DFT results

Calculations on GaAl2N3 (Cm) (Cm order with 39% unlike pairs) with DFT-PBEsol (remark: doubtful: it includes the strain energy of another functional's geometry) yield an energy relative to the Cm ordering with 44% unlike pairs of -0.315 meV atom⁻¹. With DFT-r2SCAN, we obtain for ordered Ga0.5Al0.5P (Cm, No. 8) an energy relative to the Cm ordering with 44% unlike pairs of 0.546 meV atom⁻¹.